Formula; System; Functional; Remark; Thermodynamically stable charge state for EF at the GaN valence band maximum [e]; q (EF at GaN CBM) [e]
substitutional O on the site of a threefold N with two Si and one Ga neighbours, near the Si3N4/polar GaN interface; 1.4 Å into amorphous Si3N4 from interface 1 (Ga face, (0001), of GaN); HISS; "one site in one model; shallow levels aren't counted; the defect moves or rebonds away from this site; the carrier is trapped on other atoms nearby"; 1; 0.00